Computed values

SrNi4O8 (space group R-3m, No. 166) | PET-OMat-S (machine-learned potential) (remark: doubtful: the cell is unstable against strain in DFT) | c44: 20.84 GPa | Poisson's ratio νH in the Hill approximation: 0.283
FePtCu2 (space group P4mm, No. 99) | MACE-MPA-0 (machine-learned potential) | c44: 94.70 GPa | Poisson's ratio νH in the Hill approximation: 0.317 | longitudinal sound velocity vl (polycrystalline): 4.620 km s⁻¹ | speed of sound (shear waves, polycrystal): 2.392 km s⁻¹ | Debye temperature from elastic constants: 337.7 K
InGeTe (space group R-3m) | rVV10 | c44: 10.97 GPa | Poisson's ratio νH in the Hill approximation: 0.266
YScPd2 (space group P4/mmm, No. 123) | PET-MAD-S 1.6 (machine-learned potential) | c44: 27.20 GPa | Poisson's ratio νH in the Hill approximation: 0.343 | longitudinal sound velocity vl (polycrystalline): 4.141 km s⁻¹ | speed of sound (shear waves, polycrystal): 2.025 km s⁻¹ | Debye temperature from elastic constants: 250.9 K
BaOsF6 (space group R-3m, No. 166) | SevenNet-l3i5+D3(BJ) (machine-learned potential) | c44: 15.00 GPa | Poisson's ratio νH in the Hill approximation: 0.339 | longitudinal sound velocity vl (polycrystalline): 3.492 km s⁻¹ | speed of sound (shear waves, polycrystal): 1.723 km s⁻¹ | Debye temperature from elastic constants: 232.1 K
Hf3NbN4 (space group R-3m, No. 166) | PET-OMat-S (machine-learned potential) | c44: 178.2 GPa | Poisson's ratio νH in the Hill approximation: 0.283 | longitudinal sound velocity vl (polycrystalline): 5.942 km s⁻¹ | speed of sound (shear waves, polycrystal): 3.268 km s⁻¹ | Debye temperature from elastic constants: 480.5 K
HfNb2Si2 (space group P4/mbm, No. 127) | PET-OMat-S (machine-learned potential) | c44: 104.1 GPa | Poisson's ratio νH in the Hill approximation: 0.257 | longitudinal sound velocity vl (polycrystalline): 6.036 km s⁻¹ | speed of sound (shear waves, polycrystal): 3.452 km s⁻¹ | Debye temperature from elastic constants: 447.6 K
K2ZrCl4Br2 (space group I4/m, No. 87) | MACE-MPA-0 (machine-learned potential) | c44: 5.25 GPa | frequency of the highest optical mode at Γ in the computed cell: 285.4 1/cm | Poisson's ratio νH in the Hill approximation: 0.252 | longitudinal sound velocity vl (polycrystalline): 2.244 km s⁻¹ | speed of sound (shear waves, polycrystal): 1.291 km s⁻¹ | Debye temperature from elastic constants: 132.9 K
Pt3B2 (space group R-3c, No. 167) | PET-OMAD-S (machine-learned potential) | c44: 124.9 GPa | Poisson's ratio νH in the Hill approximation: 0.353 | longitudinal sound velocity vl (polycrystalline): 4.697 km s⁻¹ | speed of sound (shear waves, polycrystal): 2.238 km s⁻¹ | Debye temperature from elastic constants: 326.5 K
Ti2TaNbC2 (space group P3m1) | PET-OMat-S (machine-learned potential) | c44: 30.58 GPa | Poisson's ratio νH in the Hill approximation: 0.334
Pd3B2 (space group R-3c, No. 167) | PET-OMAD-S (machine-learned potential) | c44: 95.37 GPa | frequency of the highest optical mode at Γ in the computed cell: 586.8 1/cm | Poisson's ratio νH in the Hill approximation: 0.357 | longitudinal sound velocity vl (polycrystalline): 5.568 km s⁻¹ | speed of sound (shear waves, polycrystal): 2.622 km s⁻¹ | Debye temperature from elastic constants: 387.9 K
MoRh2Cu (space group I4/mmm) | MACE-MPA-0 (machine-learned potential) | c44: 128.1 GPa | Poisson's ratio νH in the Hill approximation: 0.310 | longitudinal sound velocity vl (polycrystalline): 5.920 km s⁻¹ | speed of sound (shear waves, polycrystal): 3.105 km s⁻¹ | Debye temperature from elastic constants: 430.2 K
Ti3MoAl2 (space group P-3m1) | MACE-MPA-0 (machine-learned potential) | c44: 58.85 GPa | Poisson's ratio νH in the Hill approximation: 0.309 | longitudinal sound velocity vl (polycrystalline): 6.684 km s⁻¹ | speed of sound (shear waves, polycrystal): 3.514 km s⁻¹ | Debye temperature from elastic constants: 465.9 K
HfPdSi (space group P-62m) | PET-OMat-S (machine-learned potential) | c44: 96.27 GPa | Poisson's ratio νH in the Hill approximation: 0.305 | longitudinal sound velocity vl (polycrystalline): 4.919 km s⁻¹ | speed of sound (shear waves, polycrystal): 2.604 km s⁻¹ | Debye temperature from elastic constants: 341.3 K
PtAg5 (space group P-62m, No. 189) | EAM (force field) | c44: 28.68 GPa | Poisson's ratio νH in the Hill approximation: 0.356 | longitudinal sound velocity vl (polycrystalline): 3.726 km s⁻¹ | speed of sound (shear waves, polycrystal): 1.761 km s⁻¹ | Debye temperature from elastic constants: 232.5 K
Ba2AgSbO6 (space group I4/m, No. 87) | hybrid DFT (HSE06) | c44: 20.36 GPa | Poisson's ratio νH in the Hill approximation: 0.335 | longitudinal sound velocity vl (polycrystalline): 4.936 km s⁻¹ | speed of sound (shear waves, polycrystal): 2.459 km s⁻¹ | Debye temperature from elastic constants: 336.8 K